Formula & Case & Theory & Remark & Energy of the saddle point relative to the starting site (without zero-point energy) [eV] \\
\hline
near-surface N out-diffusion in tetragonal MoSi₂(112) (Si-terminated) & weakest-bound of 4 N adatoms per supercell (4.8 atoms/nm²), from its preferred site 2.15 to 4.3 Å below the surface to its preferred subsurface site in the top 2.15 Å, others still adsorbed & BEEF-vdW on rescaled rev-vdW-DF2 geometries & not checked against measurements; not the effective barrier, as the route passes a lower minimum that would trap the atom & 0.50 \\
N out-diffusion at the Mo(100) surface & weakest-bound of 8 N adatoms per supercell (10.1 atoms/nm²), from its preferred site 2.15 to 4.3 Å below the surface to its preferred subsurface site in the top 2.15 Å, others still adsorbed & rev-vdW-DF2 & not checked against measurements; not the effective barrier, as the route passes a lower minimum that would trap the atom & 1.11 \\
outward diffusion of F at the Si/Ti-terminated TiSi(210) surface & axes b < c < a, 1.0 F atoms/nm², from its most stable site 2.15 to 4.3 Å deep to that up to 2.15 Å deep & rev-vdW-DF2 & not checked against measurements; the saddle leads to a state with a displaced host atom; not the effective barrier, as the route passes a lower minimum that would trap the atom & 0.59 \\
inward diffusion of O at the Al/Ni-terminated NiAl(110) surface & the most weakly bound atom of an adsorbed layer of 5.7 O atoms/nm² (4 per cell), with the others left on the surface, from its most stable site up to 2.15 Å deep to that 2.15 to 4.3 Å deep & rev-vdW-DF2 & not checked against measurements; not the effective barrier, as the route passes a lower minimum that would trap the atom & 1.05 \\
H diffusion into the Co/Si-terminated CoSi₂(110) surface & H areal density 1.2 nm⁻², from the energetically preferred site in the top 2.15 Å to that 2.15–4.3 Å below the surface & RPBE on rescaled rev-vdW-DF2 geometries & not checked against measurements; not the effective barrier, as the route passes a lower minimum that would trap the atom & 0.21 \\
inward diffusion of H at the TiN(100) surface & 9.8 at./nm² of adsorbed H (7 per simulation cell), surface-to-subsurface migration of the weakest-bound atom between its most stable sites, final depth up to 2.15 Å, others as surface spectators & r2SCAN+rVV10 on rescaled rev-vdW-DF2 geometries & not checked against measurements; metastable, as a structure with two adatoms bonded lies lower; the saddle leads to a state with another adatom moved; not the effective barrier, as the route passes a lower minimum that would trap the atom & 1.83 \\